Simulation summary

According to LAK with a full core hole on r2SCAN geometries, an O atom (neighbours In at 2.04 Å (which has 6 O), In at 2.10 Å (6 O), In at 2.11 Å (6 O)) in a-In-Ga-O (cation ratio In:Ga = 3:1) (pristine, quenched model 3, 1 eV broadening, energies calibrated against the measured ZnO peak) (remark: such values missed their lab check; a learned potential made the glass) has an E$_{onset}$ (O K-edge, σ = 0.25 Mb) of 530.96 eV, a center of mass of the O K-edge XAS spectrum between 528 and 548 eV of 538.44 eV, a position of the 1st of 2 absorption peaks at the O K edge of 533.0 eV and an energy position of oxygen K-edge XANES peak 2 of 2 of 538.3 eV.
According to B2GP-PLYP-D3(BJ)//ωB97X-D3(BJ), gaseous AlMe(hfac) (name: (hexafluoroacetylacetonato)(methyl)aluminium) (remark: not checked against measurements; a ground state's spin is unsure) has an adiabatic electron affinity E$_{ea}$ of 1.48 eV and a vertical electron detachment energy of the anion of 1.95 eV.
At the GGA-PBEsol level, S substituting for Si at the coincidence interface of tetragonal MoSi2(110) with Ti(0001) (areal solute density 1/0.71 nm⁻², commensurate 4:9 surface cells, θ = 0.1°, ε(Ti) = 2.8%, 2.5%) (remark: not checked against measurements; an idealized interface, with no sites tried inside the Ti; a lower structure may exist; a lower, rearranged form isn't counted) shows a solute segregation energy to the energetically preferred site from a substitutional site in bulk MoSi$_2$ (negative if bound) of -1.68 eV.
According to HSE06 (relaxed in HSE06) + transition-state theory with r2SCAN prefactors, an O vacancy in amorphous Ga-Zn oxide (Ga:Zn = 5:1) (174-atom sample no. 6) (remark: a learned potential made the glass; not checked against measurements) has an E$_a$(D) of the defect (q = +2, 100–400 °C) of 1.95 eV and a log10 of the frequency factor D$_0$ for diffusion in cm²/s, charge +2, 100–400 °C of 0.0.
According to transition-state theory on r2SCAN+rVV10, the reaction [C5H7O2]* + HfCl4 → Cl* + [C5H7O2]HfCl3* at a full inhibitor layer of acetylacetone (enol) (bound by Hacac + OH* → C5H7O2* + H2O; 2.8 per nm²) on Cu$_2$O(100) with 5.6 bridging OH/nm² (model of native copper oxide) (A = 1.43 nm², P = 10 Pa) (remark: not checked against measurements; from a constrained structure, not a true saddle; with estimated vibrations) has an Arrhenius E$_a$ of the reaction from the adsorbed state at 250 °C of 0.20 eV, a log10 of the prefactor of the reaction from the adsorbed state in s⁻¹ at 250 °C of 11.9, a log10 k$_{fwd}$ (k$_{fwd}$ in s⁻¹, adsorbed reactant) at 250 °C of 10.0 and a log10 of the forward turnover frequency in s⁻¹ at 250 °C, neglecting the reverse reaction of -0.3.
According to ωB97X-D3(BJ), the gas-phase protolysis ZnCl2 + CH3OH → Zn(CH3O)Cl + HCl has a d(Zn–O) of the new bond in the first product of 1.76 Å, a Zn–O Mayer bond order in the first product (new bond) of 0.98, a Hirshfeld charge q(Zn) in the first product of 0.60 e, a r(H–Cl) for the bond formed in the second product of 1.28 Å and a Mayer bond order of the second product's new hydrogen–chlorine bond of 0.99.
According to ωB97M-V//ωB97X-D3(BJ), the gas-phase dissociation FeCpCl(CO)⁺ → FeCp(CO)⁺ + Cl (remark: not checked against measurements; a ground state's spin is unsure) has a ΔE$_{diss}$(0 K) of 2.79 eV.
At the r2SCAN-D4/SMD//B3LYP-D4 level, the aqueous cleavage of the Ge-Si bond of Ge(SiH3)(OH)2-SiH3 (a cluster model of SiGe) by HF2⁻ (3 further explicit waters, etchant at 1 mol/L, associative path) (remark: this method missed its lab check) shows a Gibbs energy ΔG of the post-reactive complex relative to the reactants at infinite separation (25 °C) of -25.4 kJ mol⁻¹.
At the RPBE on r2SCAN geometries level, an Al atom dissolved interstitially in amorphous Cu$_{50}$Ta$_{50}$ (initial guess: largest voids, structure relaxed, mean across sites) (remark: the same calculation in r2SCAN missed its lab check; a learned potential made the glass; single hops understate the barrier to diffusion) shows an activation energy of the lowest-barrier elementary jump of 1.01 eV.
According to r2SCAN+rVV10, one W atom on free-standing monolayer 1H-WS2 with two neighbouring empty S columns (remark: this method missed its lab check) has a binding energy at the most stable site, relative to the free atom (positive = bound) of 5.73 eV, an energy at the penetration transition state, referenced to the free atom of -3.66 eV, a formation energy at the most stable site, referenced to bulk W of 2.63 eV, an energy of the penetration transition state referenced to bulk W of 4.70 eV, an energy at the most stable site relative to an adatom on the pristine sheet of -4.30 eV and a transition-state energy for passing through the sheet, relative to an adatom on the pristine sheet of -2.24 eV.
At the RPBE-D3//r2SCAN+rVV10 level, HF on mixed F/NH-terminated β-Si$_3$N$_4$(0001), 6.0 F and 6.0 NH per nm² (associative (non-dissociative) adsorption at 0.67 nm⁻²) (remark: not checked against measurements) shows an E$_{ad}$ (negative values indicate attraction to the surface) of -0.28 eV.
According to scalar-relativistic r2SCAN, a neutral Cr atom interacting with a neutral Pt atom in vacuum (sign convention: + for a positive Pt end, state: lowest found) has a dipole moment at a separation of 0.7 Å of -2.59 D, a dipole moment at a separation of 0.8 Å of -2.34 D, a dipole moment at a separation of 0.9 Å of -2.35 D, a dipole moment at a separation of 1 Å of -2.39 D, a dipole moment at a separation of 1.1 Å of -2.28 D and a dipole moment at a separation of 1.2 Å of 0.58 D.
At the PBEsol on r2SCAN+rVV10 geometries level, rutile-type TiO$_2$ with 1 Hf substituted for Ti per 8 formula units (C2/m phase in a (110) film, misfit strain u$_m$ = +2%, referred to ideal rutile axes a ≤ b) (remark: not checked against measurements; for one orientation of the dopants; its symmetry isn't settled) shows a mean Z*$_{aa}$(O) of -2.86 e, an average Born effective charge of O along the b axis of -2.86 e and a mean cc component of the Born effective charge tensor of O of -3.55 e.
According to transition-state theory on CCSD(T)//PBE0-D3(BJ), the gas-phase reaction GeCl3(NMe2) → GeHCl3 + MeN=CH2 (remark: not checked against measurements) has a common logarithm of the unimolecular rate coefficient in the high-pressure limit (s⁻¹), 200 °C of -21.5, a common logarithm of the unimolecular rate coefficient in the high-pressure limit (s⁻¹), 300 °C of -15.4 and a common logarithm of the unimolecular rate coefficient in the high-pressure limit (s⁻¹), 400 °C of -11.1.
According to rev-vdW-DF2, the loss of one H atom from adsorbed CH$_3$C(O)O to the Ru(10-11) surface, leaving CH$_2$C(O)O* and H* has a r(C···H) of the scissile bond in the transition structure of 1.51 Å, a magnitude of the TS imaginary frequency with the slab atoms held fixed of 865 cm-1, a net Bader charge of the adsorbate at the transition state of -0.89 e and a ΔE$_{ZPE}$‡ for the forward reaction of -0.16 eV.
According to GGA-PBEsol, a TiO$_2$/HfO$_2$ superlattice (rutile phase, (101) stacking) (Pc phase at zero stress, repeating sequence of 1 and 1 cation layers) (remark: not checked against measurements) has a lowest Γ-point optical phonon frequency (24-atom cell, no LO-TO splitting) of 76 cm-1 and a maximum optical phonon frequency at Γ (24-atom cell, LO–TO splitting neglected) of 802 cm-1.